Simulation summary

1. Hf2Co21B6 (space group Fm-3m): r2SCAN meta-GGA electrons per atom (filled shells, Hf 5d) 3.2, band centre from the Fermi level (filled shells, Hf 5d) -3.02 eV, electrons per atom (filled shells, Co 3d) 7.8, band centre from the Fermi level (filled shells, Co 3d) -2.57 eV, electrons per atom (filled shells, B 2p) 2.9, band centre from the Fermi level (filled shells, B 2p) -4.60 eV